K₂SrHfTe₄ (P2/m, no. 10) | r2SCAN+rVV10 | formation enthalpy -1.36 eV/atom
Nb4AuAl (Cmmm) | r²SCAN | formation enthalpy -0.24 eV/atom
LaY₂Co₂ (C2/c, no. 15) | r²SCAN | rigidity modulus 16.2 GPa | elastic modulus (E) 42.9 GPa | Poisson ratio 0.33 | density 6.06 g/cm³ | bulk modulus 38.2 GPa | Ranganathan–Ostoja-Starzewski anisotropy index 2.6
TlSb(SO4)2 (P-3) | r2SCAN shifted to the HSE06 gap + spin-orbit coupling | optical absorption edge at 1 μm⁻¹ (direct transitions only) 5.04 eV | computed absorption edge offset above Eg 0.07 eV | optical absorption edge at 10 μm⁻¹ (direct transitions only) 5.06 eV | direct-transition absorption coefficient α(589 nm) 0.00 per μm | theoretical maximum power conversion efficiency of a 0.5 μm thick solar cell from direct absorption 0.0 %